First-principles data

crystal & space group & system & theory & remark & formation energy [eV] \\
\hline
monoclinic Co3Ge8Ni & C2 & neutral cobalt on the germanium site (CoGe) (site 1 of 4), 36-atom host supercell, chemical potentials taken from the elemental phases & PBEsol & - & 1.30 \\
Y2Pt2Pd4B & I4/mmm & neutral B vacancy, 36-atom cell, from the pure elements & PBEsol & - & -0.07 \\
trigonal C5Si3TiW & P3m1 & neutral carbon monovacancy (VC) (next to 3 Si and 1 W), 40-atom host supercell, chemical potentials taken from the elemental phases & HSE06 & doubtful: it includes the strain energy of another functional's geometry & 1.59 \\
orthorhombic Au5SnY6 & Cmmm & neutral yttrium self-interstitial (Y_i), 36-atom host supercell, chemical potentials taken from the elemental phases & MACE-MPA-0 (machine-learned potential) & - & 2.78 \\
Co2PdNi & P-6m2 & neutral Ni vacancy, 36-atom cell, from the pure elements & PBEsol & - & 2.07 \\
triclinic Pt4SbSrZn & P-1 & neutral platinum monovacancy (VPt) (site 2 of 4), 42-atom host supercell, chemical potentials taken from the elemental phases & PBEsol & - & 2.07 \\
trigonal Cd5STe5Zn & P3m1 & neutral cadmium monovacancy (VCd) (site 3 of 5), 36-atom host supercell, chemical potentials taken from the elemental phases & GAM & doubtful: it includes the strain energy of another functional's geometry & 1.79 \\
GaIn3SSe3 & - & neutral sulfur on the indium site (SIn) (next to 1 Ga and 3 Se) in a sheet, 32-atom host supercell, chemical potentials taken from the elemental phases & HSE06 & - & 2.65 \\